Crystal	System	Theory	Remark	Activation energy relative to the separately adsorbed reactants [eV]
reaction Ru(chd)* + O* → Ru(cyclo[CH2CHCHCHCHCH])* + OH* on Ru(0001)	chd: 1,3-cyclohexadiene	optB88-vdW//rev-vdW-DF2	the same calculation in rev-vdW-DF2 missed its lab check	1.38
reaction Mo(N(CH3)2)2* + H* → Mo(N(CH3)2)* + HN(CH3)2* on Mo(321)	-	rev-vdW-DF2	this method missed its lab check; the saddle is only one stage's, and another may be higher; DFT didn't follow the whole path	1.58
reaction CHCHCHCHCO* + O* → CCHCHCHCO* + OH* on the Rh(111) surface	-	optB88-vdW//rev-vdW-DF2	the same calculation in rev-vdW-DF2 missed its lab check	1.53
the reaction IrF2* + H* → IrF* + HF* on Ir(111)	-	RPBE//rev-vdW-DF2	-	0.40